Simulation summary

With r2SCAN+U, we obtain for orthorhombic Fe2LaPbO6 (space group Imm2, No. 44) a heat of formation of -2.1 eV atom⁻¹.
Calculations on rhombohedral Ni8Y3La (space group R3m, No. 160) with r²SCAN yield a heat of formation of -0.3 eV atom⁻¹.
Calculations on monoclinic IrAcH4 (space group C2/c, No. 15) with r²SCAN yield a heat of formation of -0.7 eV atom⁻¹.
Calculations on orthorhombic Os4CaSi2 (space group Cmmm, No. 65) with r²SCAN yield a heat of formation of -0.4 eV atom⁻¹.
With r²SCAN, we obtain for orthorhombic CoTi2 (space group Cmcm, No. 63) a heat of formation of -0.2 eV atom⁻¹.
With r²SCAN, we obtain for SrCaPdAu (space group F-43m) a heat of formation of -0.7 eV atom⁻¹.
With r²SCAN, we obtain for rhombohedral MnNiS3 (space group R-3, No. 148) a heat of formation of -0.6 eV atom⁻¹.
With r2SCAN+rVV10, we obtain for monoclinic CdBi2Se4 (space group C2/m, No. 12) a heat of formation of -0.5 eV atom⁻¹.
Calculations on orthorhombic AgSrAsO4 (space group Imma, No. 74) with r²SCAN yield a heat of formation of -1.8 eV atom⁻¹.
Calculations on ScCo4Ge6 (space group I-42m) with r²SCAN yield a heat of formation of -0.2 eV atom⁻¹.
Calculations on rhombohedral Sn2AuSb (space group R3m, No. 160) with r2SCAN+rVV10 yield a heat of formation of 0.0 eV atom⁻¹.
Calculations on IrPt3Zn4 (space group P4/mmm) with r²SCAN yield a heat of formation of -0.5 eV atom⁻¹.
Calculations on orthorhombic TiSc (space group Pbcm, No. 57) with r²SCAN yield a heat of formation of 0.0 eV atom⁻¹.
Calculations on monoclinic NiZr4Si4 (space group C2/m, No. 12) with r²SCAN yield a heat of formation of -1.0 eV atom⁻¹.
Calculations on C34H26 (space group P-1) with r2SCAN+rVV10 yield a heat of formation of 0.0 eV atom⁻¹.
With r2SCAN+rVV10, we obtain for monoclinic NbK2Br2Cl4 (space group C2/m, No. 12) a heat of formation of -1.8 eV atom⁻¹.